Calculated properties

| Formula | Case | Functional | Remark | Transition level above valence band of β-Ga2O3 (+2/+1) [eV] |
|---|---|---|---|---|
| Al on Ga's site near the interface of amorphous SiO2 on β-Ga2O3(-201) | 2.5 Å into the β-Ga2O3 from interface 1 | r²SCAN | one site in one model; a metastable level in HSE06; includes a wider rearrangement of the stack; involves a charge at which the stack's own anions bond to each other; the same calculation in HSE06 missed its lab check | 0.35 |